Q: What does r²SCAN give for Ir$_{4}$CuAuZn$_{6}$ (#12) (ordered, space group Immm)?
A: The calculated energy band gap is 0.00 eV.

Q: What does SevenNet-l3i5 (machine-learned potential) give for AuScTe$_{2}$ (#122)?
A: The C$_{44}$ is 8.35 GPa, the Poisson's ratio (Voigt–Reuss–Hill average) is 0.444, the polycrystalline longitudinal elastic wave velocity v$_{l}$ is 3.104 km/s, the polycrystalline transverse sound velocity is 0.987 km/s and the Debye temperature from elastic constants is 103.1 K.

Task: estimate the TASK result for Si$_{6}$H$_{22}$N$_{2}$O$_{6}$P$_{2}$ (#14).
Answer: calculated energy band gap 5.05 eV

Q: What does PET-OMat-S (machine-learned potential) give for V5Ag7 (C2/m)?
A: The lowest q = 0 optical phonon frequency ν$_{opt}$ (minus sign if imaginary) is 31.42 cm-1.

Task: estimate the GGA-PBEsol result for CoPt3 (Pm-3m) (+1% uniaxial strain along [001]).
Answer: near-Fermi-level density of states (DOS, window half-width ≈ 0.2 eV) 1.378 states/eV per atom, mean carrier speed at the Fermi energy 3.339 10⁵ m/s, spin polarization around the Fermi energy -40.02 %, largest atomic spin magnetic moment 1.911 μB, magnetocrystalline anisotropy energy E$_{MCA}$ (positive favors an easy axis) 0.052 meV atom⁻¹ and MCA energy density (+ easy axis, − easy plane) 0.595 MJ/m³
As measured, CoPt3 (phase not stated) has a magnetic anisotropy constant of 0.38 MJ/m³ (uniaxial perpendicular Ku, polycrystalline MBE film grown on silica at 300 C). As measured, unstrained CoPt3 (L1_2 ordered, Pm-3m) has an ordered moment of 1.64 μB (for Co, bulk, chemically ordered, polarized neutron scattering).

Q: What does SevenNet-0 (machine-learned potential) give for Pb$_{3}$Nb$_{2}$O$_{8}$ (#166) (remark: without LO-TO splitting)?
A: The highest-frequency Γ mode without LO–TO splitting is 826 cm-1.

Task: estimate the HSE12 result for CdZn$_{2}$STe$_{2}$ (#21) ((001)-plane biaxial strain: -2%).
Answer: calculated energy band gap 0.91 eV

Q: What does HSE give for Pb$_{3}$Mg$_{2}$S$_{5}$ (#139)?
A: The ρ is 5.859 g/cc, the average nearest-neighbor distance is 2.638 Å, the a-axis lattice constant is 4.091 Å and the mean distance d$_{avg}$ of the 6 nearest atoms from the Mg site is 2.769 Å.